## C36H44 [P-1, no. 2]
r2SCAN+rVV10 results
C24: -0.6 GPa
C25: 1.1 GPa
C26: 0.9 GPa
C34: 1.8 GPa
C35: -1.7 GPa
C36: -0.2 GPa

## CoPtAsO6 [P-31c]
r2SCAN+U results
C11: 358 GPa
C12: 159 GPa
C13: 90.1 GPa
C33: 181 GPa
C44: 73.5 GPa
C15: -15.2 GPa

## La2RuSi3 [Fmmm, no. 69]
r²SCAN results
C11: 205 GPa
C12: 46.7 GPa
C13: 74.1 GPa
C22: 140 GPa
C23: 44.3 GPa
C33: 199 GPa

## MgPd2Si2 [Fmmm, no. 69]
r²SCAN results
C44: 14.7 GPa
C55: 18.0 GPa
C66: 30.1 GPa

## C21H13CdNO4 [P-1, no. 2]
r2SCAN+rVV10 results
C44: 11.3 GPa
C55: 17.5 GPa
C66: 7.5 GPa
C14: 5.2 GPa
C15: -5.9 GPa
C16: -4.0 GPa

## Cu2Au5Ga [I4/mmm]
r²SCAN results
C11: 175 GPa
C12: 130 GPa
C13: 139 GPa
C33: 164 GPa
C44: 41.0 GPa
C66: 21.9 GPa

## PbZrO4 [I4_1/a, no. 88]
r²SCAN results
C16: 7.9 GPa

## LaNi2GeP [I4mm, no. 107]
r²SCAN results
C11: 233 GPa
C12: 67.5 GPa
C13: 82.9 GPa
C33: 145 GPa
C44: 80.6 GPa
C66: 56.7 GPa